We ran PBEsol on HSE06 geometries on an interstitial Re atom in diamond cubic elemental silicon (charge 0, spin 1/2, about D2 symmetry, nucleus: Si with 4 Si at 2.35 to 2.36 Å, 4.5 Å from the atom with the most spin, mean of 4 alike, the lower in isotropic coupling's size of 2 such) (remark: not a gapped ground state in this method; sensitive to the k-mesh; the isotropic part lacks core polarization) and found that its ²⁹Si Fermi contact term is -8.86 MHz and its b(²⁹Si) (A∥ = a + 2b) is -0.29 MHz.